First-principles data

| Compound | Space group | Case | Functional | Remark | Surface energy σ [J m⁻²] | measured |
|---|---|---|---|---|---|---|
| TiAgCuAl(110) slab | P4mm | t_film = 6.0 Å | DFT-PBEsol | - | 1.66 | - |
| CsCl-type USb(110) slab | - | t_film = 7.8 Å | rVV10 | - | 0.96 | - |
| Pd4Au3Sn | I4/mmm | (100) surface, 10.4 Å film | r2SCAN+D3(BJ) | doubtful: it includes the strain energy of another functional's geometry | 1.64 | - |
| cubic ZnTe(110) slab | - | t_film = 12.8 Å | DFT-r2SCAN | - | 0.32 | surface energy = 0.56 J/m² ((110) face, fracture energy, fracture experiments) |
| Li2SrGeS4 | I-42m | (100) surface, 9.8 Å film | DFT-r2SCAN | doubtful: it includes the strain energy of another functional's geometry | 0.50 | - |
| Ca2SnTe3(11-20) slab | P-3m1 | t_film = 4.5 Å | HISS | doubtful: it includes the strain energy of another functional's geometry | 0.35 | - |
| MnSb2(111) slab | Pa-3 | t_film = 3.7 Å | DFT-r2SCAN | - | 0.53 | - |
| Mg5Ag4Zn | P4/mmm | (101) surface, 9.8 Å film | DFT-r2SCAN | - | 1.11 | - |
| UV2O6(11-20) slab | P-31m | t_film = 7.4 Å | DFT-PBEsol | - | 1.15 | - |
| Ti3Mo2Zn | P4/mmm | (101) surface, 12.0 Å film | rMS-RPBEl | doubtful: it includes the strain energy of another functional's geometry | 2.33 | - |
| Ge2SnTe4(110) slab | C2/m | t_film = 15.5 Å | MS1 | doubtful: it includes the strain energy of another functional's geometry | 0.19 | - |
| ReAl12(001) slab | Im-3 | t_film = 7.5 Å | DFT-PBEsol | - | 1.31 | - |
| YB6(110) slab | Pm-3m | t_film = 8.6 Å | DFT-PBEsol | - | 2.93 | - |
| CsLiPbSe2(010) slab | C2/m | t_film = 9.0 Å | DFT (LDA) | doubtful: it includes the strain energy of another functional's geometry | 0.32 | - |
| Ir2Si(311) slab | Fm-3m | t_film = 11.8 Å | r2SCAN+SOC | doubtful: it includes the strain energy of another functional's geometry | 2.50 | - |
| CoPtCu2(110) slab | P4mm | t_film = 3.8 Å | PBEsol+SOC | - | 2.17 | - |
| Ca2MgSbBi(100) slab | Cmc2_1 | t_film = 9.4 Å | DFT-HSE06 | - | 0.78 | - |
| Hf2Au2In(100) slab | P4_2/mnm | t_film = 11.2 Å | HISS | doubtful: it includes the strain energy of another functional's geometry | 1.94 | - |
| Sr3Bi2(11-20) slab | P-3m1 | t_film = 14.1 Å | SCAN+rVV10 | doubtful: it includes the strain energy of another functional's geometry | 0.62 | - |
| AuAg8(100) slab | I4/mmm | t_film = 8.6 Å | vdW-DF | doubtful: it includes the strain energy of another functional's geometry | 0.96 | - |
| GaB3N3P | P3m1 | (11-20) surface, 5.8 Å film | DFT-HSE06 | - | -0.88 | - |
| TiTaWRu | P4mm | (110) surface, 8.9 Å film | DFT-HSE06 | doubtful: it includes the strain energy of another functional's geometry | 3.14 | - |
| TiAg4(100) slab | I4/m | t_film = 12.8 Å | OFR2 | doubtful: it includes the strain energy of another functional's geometry | 1.70 | - |
| SrScAgSeTe2(110) slab | Cmcm | t_film = 8.1 Å | DFT-HSE06 | - | 0.45 | - |
| CuNiO2(100) slab | C2/m | t_film = 7.2 Å | DFT-r2SCAN | doubtful | 0.77 | - |
| In5N2PAs2 | Imm2 | (100) surface, 5.9 Å film | DFT-PBEsol | - | 0.69 | - |
| CaPtGe(100) slab | Imm2 | t_film = 4.3 Å | DFT-r2SCAN | - | 1.02 | - |
| orthorhombic CsMnO4(001) slab | Pnma | t_film = 7.9 Å | DFT-PBEsol | - | 0.09 | - |
| CaHfNi2 | P4/mmm | (110) surface, 6.8 Å film | OFR2 | doubtful: it includes the strain energy of another functional's geometry | 1.25 | - |
| TiRu3Al2(101) slab | P4/mmm | t_film = 11.4 Å | DFT (LDA) | doubtful: it includes the strain energy of another functional's geometry | 3.08 | - |
| TiTa | Cmmm | (100) surface, 6.9 Å film | DFT-PBEsol | - | 2.25 | - |
| BaCaPb(101) slab | P4/nmm | t_film = 13.3 Å | rev-vdW-DF2 | - | 0.81 | - |